First-principles data

Crystal	Space group	Functional	Result
TiVSn	I4/mmm	r2SCAN	mean atomic volume 18.1 Å3/atom
LaRh2SnP	P4/nmm	r2SCAN	mean atoms-in-molecules (AIM) charge on La 1.62 e; mean atoms-in-molecules (AIM) charge on Rh -0.65 e; mean atoms-in-molecules (AIM) charge on Sn 0.15 e; mean atoms-in-molecules (AIM) charge on P -0.46 e
Sr3SbP	Pnma	r²SCAN+rVV10	effective mass of electrons along the crystallographic a axis 0.23 m0; electron effective mass along the c axis 0.25 m0; electron mass parallel to the b-axis 0.38 m0
YbGeF7	P21	r2SCAN	minimum Ge–F interatomic distance 1.79 angstrom; minimum Yb–F interatomic distance 2.12 angstrom